Within PET-OMAD-S (machine-learned potential), La2AsSe (space group R-3m) is found to have a lowest zone-centre optic mode frequency (negative when imaginary) of 86.66 cm^-1.
the Cr-Au compound CrAu3 (space group Pm-3m) was studied in SevenNet-l3i5 (machine-learned potential), where its polycrystalline longitudinal elastic wave velocity v_l equals 3.133 km/s, its shear sound speed (polycrystalline) equals 1.072 km/s and its θ_D^el equals 139.6 K.